Calculated properties

1. C on Si's site near the interface of SiO2 on the polar faces of 4H-SiC, 1.4 Å into the 4H-SiC from interface 2, the C face, (000-1), of 4H-SiC against SiO2, at a site bonded to 4 C: HSE06 hybrid DFT (remark: one site in one model; this method missed its lab check) isotropic C-13 hyperfine coupling of the atom with the largest spin density, charge state -1 109.1 MHz